Simulation summary

rhombohedral BaTh3Cu2Ge4 (R-3m) was studied in DFT-r2SCAN, where its energy above competing phases equals 0 meV/atom. Within r²SCAN+rVV10, Ca2BiF (P21/c) is found to have an energy above competing phases of 18 meV/atom. TiCo2Ni (P4/mmm) was studied in DFT-r2SCAN, where its energy above competing phases equals 20 meV/atom and its states at Fermi level equals 0.53 per eV per atom. orthorhombic CaLa3AlSi5 (Amm2) was studied in DFT-r2SCAN, where its energy above competing phases equals 16 meV/atom and its cohesive energy equals 4.79 eV/atom. Within r²SCAN+D4, orthorhombic CdSb2O4 (Pbcn) is found to have an energy above competing phases of 43 meV/atom. cubic CaAc3 (Pm-3m) was studied in DFT-PBE, where its energy above competing phases equals 16 meV/atom. Within DFT-r2SCAN, tetragonal NaBaMgAg (P4/nmm) is found to have an energy above competing phases of 8 meV/atom and a states at Fermi level of 0.48 per eV per atom. orthorhombic Ni2RuZnGa2 (Amm2) was studied in DFT-r2SCAN, where its energy above competing phases equals 10 meV/atom and its states at Fermi level equals 0.28 per eV per atom. tetragonal LaTiTa5Mo3 (P4/nmm) was studied in DFT-r2SCAN, where its energy above competing phases equals 58 meV/atom and its states at Fermi level equals 0.97 per eV per atom. Within DFT-r2SCAN, cubic Au2ZrGa (Fm-3m) is found to have an energy above competing phases of 95 meV/atom and a states at Fermi level of 0.30 per eV per atom. Within DFT-r2SCAN, cubic Zr4Cu7Al4 (P-43m) is found to have an energy above competing phases of 31 meV/atom and a states at Fermi level of 0.34 per eV per atom. hexagonal Ca2IrGaC6 (P-6m2) was studied in DFT-r2SCAN, where its energy above competing phases equals -28 meV/atom. Within r²SCAN+rVV10, orthorhombic PbSnF8 (Cmmm) is found to have an energy above competing phases of 14 meV/atom. orthorhombic SrCaSiS4 (Pnma) was studied in DFT-r2SCAN, where its energy above competing phases equals 3 meV/atom. Within r²SCAN+rVV10, monoclinic SrCa3CdF10 (Cm) is found to have an energy above competing phases of 12 meV/atom. Within DFT-r2SCAN, orthorhombic Nb3NiSi3 (Immm) is found to have an energy above competing phases of 33 meV/atom and a states at Fermi level of 0.28 per eV per atom.